Computed values

Task: estimate the transition-state theory on RPBE//r2SCAN+rVV10 result for the etch step (*CH2)Si(CH3)3 + H2O(g) → *CH3 + Si(CH3)3(OH)(g) (H2O breaking the last Si-C back bond) on α-cristobalite SiO₂ cut along the (101) plane and hydroxylated to 4.9 Q³ Si–OH groups per nm² (1.63 nm² surface cell) (remark: r2SCAN+rVV10 missed its lab check on barriers).
Answer: common logarithm of the rate in s⁻¹ per empty site for crossing the barrier from the gas at 1 Torr and 25 °C -32.7, common logarithm of the rate in s⁻¹ per empty site for crossing the barrier from the gas at 1 Torr and 250 °C -18.3, common logarithm of the rate in s⁻¹ per empty site for crossing the barrier from the gas at 1 Torr and 600 °C -10.6, log10 k (k in s⁻¹, reaction from the adsorbed state, 25 °C) -24.9 and log10 k (k in s⁻¹, reaction from the adsorbed state, 250 °C) -9.3